{"compound": "InAl2PAs2", "space_group": "Imm2", "system": "-1.2% biaxial strain in the (010) plane", "method": "PBE", "remark": "without LO-TO splitting", "highest zone-center phonon [cm-1]": 419}